Calculated properties

In4Bi (010) surface [C2/m], thickness t = 9.4 Å by HSE06 => density of states within about 0.2 eV of the Fermi level 0.438 states/eV per atom
SrRu2Ge2 (100) surface [I4/mmm], thickness t = 8.6 Å by r²SCAN => density of states within about 0.2 eV of the Fermi level 0.424 states/eV per atom